Relaxed structures from a DFT study of Fe on Ge's site at the Lomer edge dislocation in Ge (Fd-3m)

They can include metastable forms and reference structures, such as a clean host or a free molecule. Learned potentials proposed many of the starting structures, and made any amorphous part.

The defect in the dipole's cell (FeGe559, charge -1, net moment 5 μB), relaxed in r2SCAN:
560
Lattice="19.962 -20.1924 -2.0262 19.9653 20.1924 1.9898 0 0 16.0607" pbc="T T T"
Ge 20.047 -18.035 -0.018
Ge 18.168 -16.55 -0.018
Ge 22.152 -16.59 -0.021
Ge 20.491 -12.269 -0.018
Ge 24.502 -12.267 -0.023
Ge 16.587 -12.211 -0.014
Ge 12.658 -12.088 -0.012
Ge 10.644 -10.765 -0.01
Ge 14.661 -10.765 -0.013
Ge 18.56 -10.791 -0.015
Ge 22.499 -10.816 -0.02
Ge 26.569 -10.841 -0.023
Ge 8.648 -6.774 -0.008
Ge 12.644 -6.772 -0.012
Ge 16.523 -6.607 -0.013
Ge 20.407 -6.481 -0.016
Ge 24.456 -6.43 -0.026
Ge 28.555 -6.309 -0.039
Ge 32.659 -6.303 -0.029
Ge 10.645 -5.476 -0.01
Ge 6.784 -5.266 -0.008
Ge 14.509 -5.265 -0.012
Ge 18.359 -5.056 -0.015
Ge 22.349 -5.02 -0.004
Ge 34.82 -4.956 -0.031
Ge 26.433 -4.93 0.04
Ge 30.606 -4.775 -0.019
Ge 9.398 -1.311 -0.009
Ge 11.89 -1.311 -0.01
Ge 5.636 -0.822 -0.004
Ge 15.65 -0.82 -0.016
Ge 1.605 -0.746 -0.002
Ge 19.68 -0.741 -0.015
Ge 23.685 -0.685 0.001
Ge 37.493 -0.692 -0.036
Ge 27.825 -0.575 0.007
Ge 33.391 -0.555 -0.03
Ge 19.684 -19.444 1.99
Ge 22.334 -15.155 1.987
Ge 18.355 -15.132 1.991
Ge 20.393 -13.697 1.988
Ge 24.424 -13.735 1.984
Ge 16.516 -13.583 1.994
Ge 10.646 -9.428 1.998
Ge 14.663 -9.424 1.994
Ge 18.563 -9.395 1.992
Ge 22.507 -9.359 1.986
Ge 26.572 -9.332 1.982
Ge 30.606 -9.332 1.98
Ge 8.632 -8.105 2
Ge 12.658 -8.103 1.996
Ge 16.588 -7.979 1.994
Ge 20.492 -7.915 1.989
Ge 24.503 -7.901 1.984
Ge 28.588 -7.816 1.981
Ge 10.643 -4.174 1.998
Ge 6.87 -3.904 2
Ge 14.418 -3.903 1.996
Ge 18.165 -3.637 1.991
Ge 22.162 -3.555 1.987
Ge 34.966 -3.492 1.976
Fe 26.211 -3.443 1.984
Ge 30.623 -3.216 1.978
Ge 8.871 -2.599 1.998
Ge 12.415 -2.601 1.997
Ge 5.193 -2.22 2.003
Ge 16.093 -2.217 1.993
Ge 20.038 -2.153 1.99
Ge 24.102 -2.09 1.988
Ge 28.248 -2.062 1.979
Ge 37.157 -2.111 1.972
Ge 32.996 -1.976 1.975
Ge 8.274 1.972 2.002
Ge 13.014 1.972 1.995
Ge 4.105 2.113 2.005
Ge 17.183 2.115 1.991
Ge 21.196 2.162 1.987
Ge 25.153 2.212 1.985
Ge 36.061 2.22 1.974
Ge 28.835 2.598 1.98
Ge 32.379 2.597 1.979
Ge 10.644 3.241 1.998
Ge 6.303 3.497 2.002
Ge 14.985 3.496 1.995
Ge 19.096 3.607 1.99
Ge 23.081 3.638 1.987
Ge 26.829 3.899 1.981
Ge 34.381 3.903 1.978
Ge 30.607 4.172 1.979
Ge 8.62 7.831 1.999
Ge 12.671 7.828 1.997
Ge 16.751 7.923 1.993
Ge 20.765 7.92 1.988
Ge 24.667 7.978 1.984
Ge 28.597 8.102 1.981
Ge 10.647 9.338 1.998
Ge 14.683 9.347 1.995
Ge 18.755 9.37 1.991
Ge 22.695 9.399 1.985
Ge 26.592 9.424 1.983
Ge 24.738 13.583 1.983
Ge 16.83 13.741 1.993
Ge 20.862 13.7 1.989
Ge 22.901 15.134 1.987
Ge 18.922 15.159 1.99
Ge 26.43 -4.933 3.926
Ge 20.047 -18.035 3.997
Ge 22.152 -16.59 3.994
Ge 18.169 -16.55 3.998
Ge 20.491 -12.269 3.996
Ge 24.502 -12.267 3.991
Ge 16.587 -12.211 4.001
Ge 12.658 -12.089 4.003
Ge 10.644 -10.765 4.005
Ge 14.661 -10.765 4.002
Ge 18.559 -10.792 3.999
Ge 22.499 -10.816 3.992
Ge 26.569 -10.841 3.987
Ge 8.648 -6.774 4.007
Ge 12.644 -6.772 4.004
Ge 16.522 -6.607 4.002
Ge 20.407 -6.482 3.993
Ge 24.454 -6.432 3.995
Ge 28.553 -6.309 4.001
Ge 32.658 -6.303 3.984
Ge 10.645 -5.476 4.005
Ge 6.784 -5.266 4.007
Ge 14.508 -5.265 4.003
Ge 18.359 -5.056 3.997
Ge 22.348 -5.021 3.979
Ge 34.82 -4.956 3.982
Ge 30.605 -4.775 3.976
Ge 9.398 -1.311 4.006
Ge 11.89 -1.311 4.005
Ge 5.636 -0.822 4.011
Ge 15.651 -0.819 4
Ge 1.606 -0.746 4.013
Ge 19.681 -0.741 3.996
Ge 23.685 -0.685 3.973
Ge 37.494 -0.691 3.98
Ge 27.825 -0.577 3.955
Ge 33.392 -0.556 3.981
Ge 7.865 0.556 4.009
Ge 13.422 0.556 4.002
Ge 3.761 0.695 4.013
Ge 17.526 0.697 3.999
Ge 21.555 0.766 4.003
Ge 25.589 0.804 3.988
Ge 35.616 0.824 3.982
Ge 29.353 1.303 3.986
Ge 31.849 1.305 3.984
Ge 10.644 4.778 4.006
Ge 6.436 4.961 4.009
Ge 14.854 4.958 4.002
Ge 18.916 5.039 3.998
Ge 22.898 5.056 3.994
Ge 26.747 5.263 3.988
Ge 34.471 5.265 3.985
Ge 30.609 5.474 3.986
Ge 8.594 6.312 4.007
Ge 12.697 6.309 4.005
Ge 16.825 6.456 4.001
Ge 20.86 6.493 3.997
Ge 24.735 6.607 3.991
Ge 28.61 6.771 3.989
Ge 32.606 6.773 3.985
Ge 18.755 10.823 3.999
Ge 22.696 10.794 3.993
Ge 26.593 10.765 3.991
Ge 14.683 10.852 4.003
Ge 24.669 12.212 3.991
Ge 16.754 12.274 4.001
Ge 20.766 12.273 3.996
Ge 12.671 12.368 4.004
Ge 19.108 16.593 3.998
Ge 23.086 16.552 3.995
Ge 21.21 18.038 3.995
Ge 19.682 -19.444 6.005
Ge 22.334 -15.156 6.002
Ge 18.355 -15.132 6.006
Ge 20.393 -13.697 6.003
Ge 24.424 -13.735 5.998
Ge 16.516 -13.583 6.008
Ge 10.645 -9.429 6.013
Ge 14.663 -9.425 6.01
Ge 18.563 -9.396 6.006
Ge 22.501 -9.367 6.002
Ge 26.571 -9.339 5.997
Ge 30.612 -9.339 6
Ge 8.632 -8.105 6.015
Ge 12.657 -8.103 6.011
Ge 16.588 -7.979 6.009
Ge 20.491 -7.914 6
Ge 24.499 -7.915 5.994
Ge 28.591 -7.832 5.996
Ge 10.645 -4.174 6.013
Ge 6.871 -3.904 6.015
Ge 14.422 -3.903 6.011
Ge 18.175 -3.638 6.004
Ge 22.16 -3.597 5.995
Ge 26.265 -3.514 5.972
Ge 34.948 -3.492 5.989
Ge 30.598 -3.239 5.986
Ge 8.872 -2.599 6.013
Ge 12.417 -2.601 6.012
Ge 5.192 -2.22 6.018
Ge 16.099 -2.218 6.007
Ge 20.052 -2.153 6.002
Ge 24.072 -2.102 5.982
Ge 37.146 -2.111 5.987
Ge 28.223 -1.97 5.984
Ge 32.972 -1.971 5.988
Ge 8.275 1.972 6.017
Ge 13.015 1.972 6.01
Ge 4.106 2.113 6.021
Ge 17.183 2.114 6.006
Ge 21.193 2.165 6.007
Ge 25.154 2.213 5.992
Ge 36.062 2.221 5.989
Ge 28.834 2.597 5.994
Ge 32.379 2.594 5.991
Ge 10.644 3.241 6.014
Ge 6.303 3.497 6.016
Ge 14.985 3.496 6.011
Ge 19.093 3.609 6.009
Ge 23.081 3.639 6.003
Ge 26.829 3.9 5.995
Ge 34.38 3.902 5.992
Ge 30.607 4.171 5.993
Ge 8.62 7.831 6.015
Ge 12.671 7.828 6.012
Ge 16.752 7.923 6.009
Ge 20.766 7.92 6.003
Ge 24.668 7.979 5.998
Ge 28.597 8.102 5.996
Ge 10.647 9.338 6.013
Ge 14.683 9.347 6.01
Ge 18.755 9.371 6.007
Ge 22.695 9.399 6.001
Ge 26.592 9.424 5.998
Ge 24.738 13.583 5.999
Ge 16.83 13.741 6.009
Ge 20.862 13.7 6.005
Ge 22.901 15.134 6.002
Ge 18.922 15.159 6.005
Ge 20.046 -18.036 8.012
Ge 18.168 -16.551 8.012
Ge 22.151 -16.59 8.009
Ge 20.488 -12.271 8.013
Ge 24.5 -12.269 8.007
Ge 16.586 -12.211 8.016
Ge 12.657 -12.089 8.019
Ge 10.644 -10.766 8.02
Ge 14.661 -10.766 8.017
Ge 18.559 -10.792 8.014
Ge 22.497 -10.82 8.009
Ge 26.568 -10.844 8.004
Ge 8.648 -6.774 8.022
Ge 12.643 -6.772 8.019
Ge 16.521 -6.607 8.016
Ge 20.398 -6.489 8.01
Ge 24.429 -6.45 8.004
Ge 28.554 -6.306 8
Ge 32.656 -6.305 7.999
Ge 10.644 -5.475 8.021
Ge 6.783 -5.266 8.023
Ge 14.508 -5.265 8.018
Ge 18.357 -5.056 8.012
Ge 22.337 -5.029 8.006
Ge 34.815 -4.955 7.997
Ge 26.397 -4.949 8.001
Ge 30.603 -4.771 7.997
Ge 9.399 -1.311 8.021
Ge 11.892 -1.311 8.02
Ge 5.636 -0.822 8.026
Ge 15.654 -0.821 8.015
Ge 1.604 -0.746 8.028
Ge 19.687 -0.747 8.011
Ge 23.725 -0.699 8.001
Ge 37.491 -0.692 7.994
Ge 27.825 -0.559 7.997
Ge 33.386 -0.556 7.996
Ge 7.865 0.555 8.024
Ge 13.425 0.555 8.017
Ge 3.76 0.694 8.028
Ge 17.53 0.695 8.013
Ge 21.569 0.75 8.008
Ge 25.598 0.822 8.005
Ge 35.614 0.823 7.996
Ge 29.358 1.309 8.001
Ge 31.851 1.31 8.001
Ge 10.645 4.777 8.021
Ge 6.436 4.96 8.025
Ge 14.854 4.958 8.018
Ge 18.915 5.04 8.015
Ge 22.899 5.057 8.009
Ge 26.746 5.263 8.003
Ge 34.47 5.265 7.999
Ge 30.609 5.473 8.001
Ge 8.593 6.311 8.022
Ge 12.697 6.309 8.02
Ge 16.825 6.457 8.018
Ge 20.86 6.493 8.012
Ge 24.735 6.608 8.006
Ge 28.611 6.77 8.003
Ge 32.606 6.773 8
Ge 18.756 10.823 8.015
Ge 22.696 10.794 8.008
Ge 26.594 10.765 8.006
Ge 14.683 10.852 8.018
Ge 24.669 12.212 8.007
Ge 16.754 12.273 8.016
Ge 20.766 12.272 8.011
Ge 12.671 12.368 8.017
Ge 19.101 16.594 8.013
Ge 23.084 16.552 8.01
Ge 21.206 18.038 8.01
Ge 19.682 -19.444 10.02
Ge 22.333 -15.156 10.018
Ge 18.353 -15.134 10.021
Ge 20.391 -13.699 10.019
Ge 24.424 -13.737 10.014
Ge 16.516 -13.582 10.024
Ge 10.645 -9.429 10.028
Ge 14.663 -9.425 10.025
Ge 18.561 -9.397 10.022
Ge 22.5 -9.366 10.016
Ge 26.57 -9.34 10.013
Ge 30.607 -9.333 10.01
Ge 8.632 -8.105 10.03
Ge 12.657 -8.103 10.026
Ge 16.587 -7.979 10.024
Ge 20.489 -7.916 10.02
Ge 24.5 -7.914 10.014
Ge 28.582 -7.821 10.011
Ge 10.645 -4.174 10.028
Ge 6.871 -3.904 10.03
Ge 14.422 -3.903 10.026
Ge 18.175 -3.64 10.021
Ge 22.157 -3.601 10.017
Ge 26.264 -3.495 10.013
Ge 34.947 -3.494 10.006
Ge 30.602 -3.24 10.009
Ge 8.873 -2.599 10.028
Ge 12.418 -2.601 10.028
Ge 5.192 -2.22 10.034
Ge 16.1 -2.218 10.023
Ge 20.051 -2.153 10.021
Ge 24.068 -2.107 10.017
Ge 37.145 -2.111 10.002
Ge 28.231 -1.967 10.012
Ge 32.973 -1.97 10.006
Ge 8.274 1.971 10.032
Ge 13.016 1.971 10.025
Ge 4.105 2.113 10.036
Ge 17.186 2.112 10.021
Ge 21.205 2.155 10.018
Ge 25.155 2.216 10.015
Ge 36.06 2.22 10.004
Ge 28.835 2.599 10.009
Ge 32.379 2.597 10.009
Ge 10.645 3.24 10.028
Ge 6.303 3.497 10.031
Ge 14.988 3.495 10.025
Ge 19.1 3.603 10.021
Ge 23.082 3.64 10.017
Ge 26.831 3.903 10.012
Ge 34.381 3.904 10.008
Ge 30.607 4.173 10.01
Ge 8.62 7.829 10.03
Ge 12.672 7.825 10.03
Ge 16.75 7.925 10.024
Ge 20.766 7.921 10.019
Ge 24.668 7.979 10.014
Ge 28.597 8.101 10.012
Ge 10.649 9.333 10.031
Ge 14.682 9.348 10.025
Ge 18.755 9.37 10.022
Ge 22.695 9.399 10.016
Ge 26.593 9.424 10.014
Ge 24.737 13.583 10.014
Ge 16.827 13.741 10.023
Ge 20.86 13.701 10.019
Ge 22.9 15.134 10.017
Ge 18.919 15.159 10.02
Ge 20.047 -18.035 12.027
Ge 18.168 -16.55 12.028
Ge 22.151 -16.59 12.025
Ge 20.488 -12.271 12.027
Ge 24.5 -12.269 12.022
Ge 16.587 -12.211 12.032
Ge 12.658 -12.088 12.034
Ge 10.644 -10.765 12.036
Ge 14.661 -10.765 12.032
Ge 18.559 -10.791 12.031
Ge 22.497 -10.82 12.024
Ge 26.568 -10.844 12.021
Ge 8.648 -6.774 12.038
Ge 12.643 -6.772 12.034
Ge 16.521 -6.607 12.032
Ge 20.398 -6.489 12.028
Ge 24.429 -6.45 12.025
Ge 28.554 -6.306 12.022
Ge 32.656 -6.305 12.017
Ge 10.644 -5.475 12.036
Ge 6.783 -5.266 12.038
Ge 14.508 -5.265 12.034
Ge 18.357 -5.056 12.03
Ge 22.337 -5.029 12.03
Ge 34.815 -4.955 12.014
Ge 26.397 -4.949 12.026
Ge 30.603 -4.771 12.021
Ge 9.399 -1.311 12.036
Ge 11.892 -1.312 12.036
Ge 5.636 -0.822 12.042
Ge 15.655 -0.821 12.031
Ge 1.604 -0.746 12.043
Ge 19.687 -0.747 12.03
Ge 23.725 -0.699 12.033
Ge 37.491 -0.692 12.01
Ge 27.825 -0.558 12.026
Ge 33.386 -0.556 12.015
Ge 7.865 0.555 12.04
Ge 13.425 0.555 12.033
Ge 3.76 0.694 12.043
Ge 17.53 0.695 12.029
Ge 21.569 0.75 12.027
Ge 25.598 0.822 12.025
Ge 35.614 0.823 12.012
Ge 29.358 1.31 12.018
Ge 31.851 1.311 12.018
Ge 10.645 4.776 12.036
Ge 6.435 4.959 12.04
Ge 14.856 4.956 12.032
Ge 18.915 5.04 12.026
Ge 22.899 5.057 12.025
Ge 26.746 5.263 12.02
Ge 34.47 5.265 12.016
Ge 30.609 5.473 12.018
Ge 8.593 6.309 12.037
Ge 12.699 6.305 12.034
Ge 16.825 6.457 12.029
Ge 20.86 6.492 12.026
Ge 24.735 6.608 12.021
Ge 28.611 6.77 12.02
Ge 32.606 6.772 12.016
Ge 18.754 10.824 12.03
Ge 22.695 10.794 12.023
Ge 26.593 10.765 12.021
Ge 14.682 10.852 12.033
Ge 24.669 12.212 12.022
Ge 16.752 12.274 12.031
Ge 20.765 12.273 12.026
Ge 12.669 12.369 12.034
Ge 19.1 16.594 12.028
Ge 23.083 16.552 12.025
Ge 21.206 18.038 12.026
Ge 19.683 -19.444 14.035
Ge 22.334 -15.156 14.033
Ge 18.355 -15.132 14.036
Ge 20.393 -13.697 14.034
Ge 24.424 -13.735 14.03
Ge 16.516 -13.583 14.04
Ge 10.646 -9.428 14.043
Ge 14.663 -9.424 14.04
Ge 18.563 -9.395 14.039
Ge 22.502 -9.366 14.031
Ge 26.571 -9.338 14.028
Ge 30.612 -9.339 14.021
Ge 8.632 -8.105 14.045
Ge 12.657 -8.103 14.042
Ge 16.588 -7.979 14.04
Ge 20.491 -7.914 14.039
Ge 24.5 -7.914 14.035
Ge 28.591 -7.831 14.026
Ge 10.645 -4.174 14.044
Ge 6.871 -3.904 14.045
Ge 14.422 -3.903 14.042
Ge 18.175 -3.638 14.038
Ge 22.161 -3.597 14.04
Ge 34.948 -3.492 14.023
Ge 30.599 -3.239 14.032
Ge 8.872 -2.599 14.043
Ge 12.417 -2.601 14.043
Ge 5.192 -2.22 14.049
Ge 16.099 -2.218 14.039
Ge 20.052 -2.152 14.04
Ge 37.146 -2.111 14.017
Ge 28.223 -1.969 14.039
Ge 32.972 -1.971 14.023
Ge 8.274 1.972 14.047
Ge 13.015 1.971 14.04
Ge 17.183 2.113 14.036
Ge 21.193 2.165 14.028
Ge 25.153 2.213 14.038
Ge 36.061 2.22 14.019
Ge 28.834 2.598 14.026
Ge 32.379 2.595 14.028
Ge 10.644 3.24 14.044
Ge 6.303 3.497 14.047
Ge 14.986 3.495 14.04
Ge 19.093 3.609 14.032
Ge 23.08 3.639 14.032
Ge 26.829 3.9 14.028
Ge 34.38 3.903 14.024
Ge 30.608 4.172 14.027
Ge 8.62 7.829 14.045
Ge 12.672 7.825 14.04
Ge 16.751 7.923 14.038
Ge 20.766 7.92 14.033
Ge 24.668 7.979 14.029
Ge 28.597 8.102 14.027
Ge 10.648 9.333 14.041
Ge 14.683 9.346 14.04
Ge 18.755 9.37 14.037
Ge 22.695 9.399 14.03
Ge 26.592 9.424 14.028
Ge 24.737 13.583 14.029
Ge 16.827 13.741 14.039
Ge 20.86 13.701 14.035
Ge 22.9 15.134 14.032
Ge 18.919 15.159 14.036
Ge 26.266 -3.513 14.054
Ge 24.072 -2.102 14.052
Ge 4.105 2.113 14.051
Ge 13.422 0.556 16.048
Ge 17.525 0.697 16.044
Ge 21.555 0.765 16.032
Ge 25.588 0.805 16.042
Ge 35.616 0.824 16.026
Ge 29.353 1.305 16.033
Ge 31.849 1.306 16.035
Ge 14.854 4.958 16.047
Ge 18.915 5.039 16.043
Ge 22.898 5.056 16.04
Ge 26.747 5.263 16.036
Ge 34.471 5.265 16.031
Ge 30.609 5.474 16.034
Ge 12.696 6.309 16.049
Ge 16.825 6.456 16.046
Ge 20.86 6.493 16.042
Ge 24.735 6.607 16.036
Ge 28.61 6.771 16.035
Ge 32.606 6.773 16.031
Ge 18.755 10.823 16.044
Ge 22.696 10.794 16.038
Ge 26.593 10.764 16.036
Ge 14.683 10.851 16.048
Ge 24.669 12.211 16.037
Ge 16.754 12.273 16.046
Ge 20.766 12.272 16.041
Ge 19.101 16.594 16.044
Ge 23.084 16.552 16.041
Ge 21.206 18.038 16.041
Ge 7.865 0.555 16.055
Ge 3.761 0.694 16.059
Ge 10.644 4.777 16.051
Ge 6.435 4.96 16.055
Ge 8.593 6.311 16.053
Ge 12.671 12.368 16.051
